Calculated properties

rev-vdW-DF2//r2SCAN+rVV10 predicts that the etch step (*Ge)SiCl3 + *Ge-Cl → *Ge-*Ge + SiCl4(g) (SiCl4 leaving, with a neighbour's Cl; once the site has reacted with 2 Cl2; Ge in place of three of the site's Si neighbours) on Si(100)-(2×1), with one Cl on each dimer atom (1.18 nm² cell) (remark: r2SCAN+rVV10 missed its lab check on barriers; includes the strain of a crowded layer; other bonds change too) has a reverse activation energy from the adsorbed products of 1.49 eV.
ωB97M-V//r2SCAN+rVV10 predicts that the etch step *Ga + *OH + HF(g) → *Ga-F + H2O(g) (HF turning OH into H2O) on GaN(0001) with three OH and one H2O per four top-layer Ga atoms, one on each (1.05 nm² slab cell) (remark: not checked against measurements; a higher saddle may lie on the way; the polar slab has an unscreened field; the saddle covers only a later part of the step; the saddle covers only part of the step; the surface is metastable, as it has a lower form) has a reverse activation energy from the adsorbed products of 0.14 eV.
HISS gives model 2 of the a-SiO2/a-InGaZnO4 interface with a nearby oxygen vacancy (0.5 Å into the amorphous SiO2 from interface 2, total charge +1, reaction: H in the O vacancy → the vacancy + H on a nearby anion) (remark: one path at one site in one model; the products have a lower arrangement; the end differs between HSE06 and r2SCAN; not checked against measurements) a reverse reaction barrier of 0.87 eV and an energy of reaction (final minus initial state) of 2.16 eV.
RPBE predicts that a Si dangling bond (backed by three N) near the interface of Si3N4 on the polar faces of Al0.25Ga0.75N (5.1 Å into the amorphous Si3N4 from interface 2, the N face, (000-1), of Al0.25Ga0.75N against Si3N4, total charge 0, reaction: Si-H + H′2 → Si-H′ + HH′) (remark: one path at one site in one model; the products have a lower arrangement; not checked against measurements) has a reverse reaction barrier of 0.50 eV and an energy of reaction (final minus initial state) of 1.65 eV.
RPBE gives a Ga dangling bond (backed by two As and one O) near the interface of Al2O3 on cation-terminated In0.5Ga0.5As(001) (0.5 Å into the In0.5Ga0.5As from interface 2, the lower cation-terminated (001) face of In0.5Ga0.5As against Al2O3, total charge 0, reaction: Ga• + H2O → Ga-OH + H) (remark: one path at one site in one model; the released atom ends up bonded, not free; the products have a lower arrangement; not checked against measurements) a reverse reaction barrier of 0.21 eV.
r2SCAN gives ordinary oxygen site in the vicinity of the interface of amorphous Al2O3 on amorphous InGa3Zn2O8 (1.2 Å into the amorphous Al2O3 from interface 1, total charge +1, reaction: O-H → H on another O, sought towards the channel's middle) (remark: one path at one site in one model; the products have a lower arrangement; not checked against measurements) a reverse reaction barrier of 0.94 eV.
r2SCAN+rVV10 gives the reaction GeH4(g) → GeH3* + H* (dissociative adsorption; GeH3 goes to the Al rest atom and H to the Al adatom) at an adatom and the nearest rest atom (bare Al and bare Al) on AlN(0001)-(2×2)-Al_ad, clean surface (in-plane supercell area 1.00 nm²) (remark: this method missed its lab check on barriers; one fragment hasn't reached its own site; other bonds change too; the product isn't quite the equation's) an activation energy of the reverse reaction of 1.41 eV.
HISS predicts that a •Si≡SiO2 dangling-bond center close to the interface between SiO2 and (110)-oriented Si0.75Ge0.25 biaxially strained to Si (1.4 Å into the amorphous SiO2 from interface 1, total charge 0, reaction: Si• + H2O → Si-OH + H) (remark: one path at one site in one model; the released atom ends up bonded, not free; an end point may not be fully relaxed; more than one step, with one saddle converged; not checked against measurements) has a reverse reaction barrier of 1.17 eV.
r2SCAN predicts that a Si dangling bond (backed by three Si, a centre of the Pb family) near the interface of Si2N2O on Si(001) (0.8 Å into the Si from interface 1, total charge 0, reaction: Si• + HF → Si-F + H) (remark: one path at one site in one model; the released atom ends up bonded, not free; an end point may not be fully relaxed; not checked against measurements) has a reverse reaction barrier of 1.84 eV.
HISS gives a-HfO2/a-In3GaZn2O8 interface with a nearby oxygen vacancy (2.9 Å into the amorphous In3GaZn2O8 from interface 1, total charge +1, reaction: H in the O vacancy → the vacancy + H on a nearby anion) (remark: one path at one site in one model; the products have a lower arrangement; not checked against measurements) a reverse reaction barrier of 0.90 eV and an energy of reaction (final minus initial state) of 0.50 eV.
HISS predicts that a Si dangling bond (backed by one Ge, one O and one Si) near the interface of HfO2/SiO2 on Si0.75Ge0.25(001) strained to Si (0.6 Å into the Si0.75Ge0.25 from interface 1, the upper (001) face of Si0.75Ge0.25 against SiO2, total charge 0, reaction: Si• + NH3 → Si-NH2 + H) (remark: one path at one site in one model; the bonds that change differ from those named; the released atom ends up bonded, not free; the products have a lower arrangement; not checked against measurements) has a reverse reaction barrier of 0.36 eV.
HSE06-D3(BJ)//r2SCAN+rVV10 gives the reaction O-Hf(C5H5)(NMe2)2* + H → O-Hf(C5H5)(NMe2)* + HNMe2 (ligand's removal by a hydrogen atom; following O-H* + HfCp(NMe2)3 → O-Hf(C5H5)(NMe2)2* + HNMe2; the grafted Hf is bonded to one O of the surface) on α-cristobalite SiO2(101) with 4.9 single silanols per nm² (1.63 nm² cell) (remark: not checked against measurements; other bonds change too) a reverse activation energy from the adsorbed products of 1.17 eV and an overall barrier height, largest energy difference between any state and a later, higher one, counting desorption of 1.06 eV.
r2SCAN+rVV10 predicts that an O vacancy near the interface of GeO2 on Ge(001) (0.6 Å into the amorphous GeO2 from interface 1, total charge 0, reaction: Ge-Ge + HF → Ge-F + H-Ge) (remark: one path at one site in one model; the bonds that change differ from those named; may include a change elsewhere in the stack; the products have a lower arrangement; not checked against measurements) has a reverse reaction barrier of 1.61 eV and an energy of reaction (final minus initial state) of -0.65 eV.
ωB97M-V//r2SCAN+rVV10 gives the etch step *In + *OH + HF(g) + HF(g) → *In-F + HF(g) + H2O(g) (HF turning OH into H2O, with a second HF as the proton's relay, with its F going to In) on OH-covered amorphous InGaZnO4 (6.9 nm⁻²) (1.16 nm² slab cell) (remark: not checked against measurements; a higher saddle may lie on the way; one patch of a glass that a learned potential made; the saddle covers only a later part of the step; the saddle covers only part of the step; the surface is metastable, as it has a lower form) a reverse activation energy from the adsorbed products of 0.12 eV.
HSE06 predicts that a-Al2O3/a-InGaZn4O7 interface with a nearby oxygen vacancy (0.2 Å into the amorphous InGaZn4O7 from interface 2, total charge +1, reaction: H in the O vacancy → the vacancy + H on a nearby anion) (remark: one path at one site in one model; may include a change elsewhere in the stack; the end differs between HSE06 and r2SCAN; not checked against measurements) has a reverse reaction barrier of 1.89 eV and an energy of reaction (final minus initial state) of -0.32 eV.
r2SCAN+rVV10 gives the reaction Ga(CH3)3(g) → Ga(CH3)2* + CH3* (dissociative adsorption) at two atoms of one trimer (bare As and bare As) on GaAs(111)B-2×2 free of foreign adsorbates (in-plane supercell area 1.66 nm²) (remark: this method missed its lab check on barriers; other bonds change too) an activation energy of the reverse reaction of 0.70 eV.
r2SCAN predicts that O vacancy close to the Si(001)/HfSiO4 interface (0.4 Å into the amorphous HfSiO4 from interface 1, the upper (001) face of Si against HfSiO4, total charge +1, reaction: H in the O vacancy → the vacancy + H on a nearby anion) (remark: one path at one site in one model; the products have a lower arrangement; not checked against measurements) has a reverse reaction barrier of 0.34 eV and an energy of reaction (final minus initial state) of 1.56 eV.
r2SCAN+rVV10 predicts that an O vacancy near the interface of amorphous Al2O3 on amorphous In3GaZn2O8 (2.6 Å into the amorphous In3GaZn2O8 from interface 1, total charge 0, reaction: the O vacancy + H2 → 2 H on its cations) (remark: one path at one site in one model; not checked against measurements) has a reverse reaction barrier of 0.89 eV.
HSE06 predicts that a regular In-O bond near the interface of amorphous Al2O3 on bixbyite In2O3(001) (0.3 Å into the amorphous Al2O3 from interface 1, total charge 0, reaction: In-O + H2 → In-H + H-O) (remark: one path at one site in one model; the bonds that change differ from those named; the products have a lower arrangement; not checked against measurements) has a reverse reaction barrier of 0.75 eV and an energy of reaction (final minus initial state) of -0.53 eV.
r2SCAN gives oxygen vacancy near the Al2O3/Al0.25Ga0.75N(0001) interface (0.8 Å into the amorphous Al2O3 from interface 1, the Ga face, (0001), of Al0.25Ga0.75N against Al2O3, total charge 0, reaction: the O vacancy + H2 → 2 H on its cations) (remark: one path at one site in one model; an end point may not be fully relaxed; more than one step, with one saddle converged; the path dips below its end; the products have a lower arrangement; not checked against measurements) a reverse reaction barrier of 0.90 eV.
RPBE//r2SCAN+rVV10 gives the etch step *RhBr2 + *Br → RhBr3(g) (the Rh is an adatom, and takes Br from the terrace) on Br-covered Rh(111) (1.0 Br atoms per nm² on the terrace) (0.99 nm² slab cell) (remark: not checked against measurements; a higher saddle may lie on the way; its electronic state is in doubt; r2SCAN+rVV10's magnetism here may be an artefact; the product is barely a minimum) a reverse activation energy from the adsorbed products of 0.04 eV.
r2SCAN gives a near-interface N dangling bond back-bonded to two Si for Si3N4 on Si(001) (3.1 Å into the amorphous Si3N4 from interface 1, total charge 0, reaction: N• + H2 → N-H + H) (remark: one path at one site in one model; the products have a lower arrangement; not checked against measurements) a reverse reaction barrier of 0.52 eV.
LC-ωPBE predicts that an N DB with three Ga back bonds near the Si3N4/GaN interfaces on the polar faces (0.9 Å into the GaN from interface 2, the N face, (000-1), of GaN against Si3N4, total charge 0, reaction: N• + H2 → N-H + H) (remark: one path at one site in one model; the released atom ends up bonded, not free; not checked against measurements) has a reverse reaction barrier of 1.22 eV.
RPBE//r2SCAN+rVV10 predicts that the reaction BH* → B* + H* (decomposition of an adsorbed fragment; the group's H moves to a surface Ge atom that is three or more bonds from its site) bridging neighbouring atoms of two dimers in one row (Ge and Ge) on Ge monolayer on Si(001)-(2×1), bare except at the reaction site (in-plane supercell area 2.36 nm²) (remark: r2SCAN+rVV10 missed its lab check on barriers; a lower path may exist; a spin crossing wasn't calculated; a state with two lone dangling bonds may have a lower, spin-polarized form; its electronic state is in doubt; the reference surface relaxed to a lower form; the surface rearranged as it relaxed) has an activation energy of the reverse reaction of 0.97 eV.